Calculated properties

compound; space group; functional; electronic DOS in a window of about ±0.2 eV centered on the Fermi energy [states/eV per atom]
ordered W₀.₅Mo₀.₅; Cmmm, no. 65; rev-vdW-DF2; 0.539
SiC; Cm, no. 8; GGA-PBEsol; 0.190